Task: estimate the HSEsol+SOC result for HfCu2Zn [P4/mmm] (on the lattice of HfIr2Zn) (remark: doubtful).
Answer: average band velocity magnitude at EF 4.175 10⁵ m/s

Q: What does r²SCAN+SOC give for CuSn2Sb [R3m] (remark: doubtful)?
A: The average band velocity magnitude at EF is 8.722 10⁵ m/s.

Q: What does HSE06 give for MoAl [Fd3̄m] (remark: doubtful)?
A: The average band velocity magnitude at EF is 5.580 10⁵ m/s.

Q: What does HSE06 give for Ti₂S [P3̄m1] (with the lattice vectors of Zr₂S) (remark: doubtful)?
A: The average band velocity magnitude at EF is 2.495 10⁵ m/s.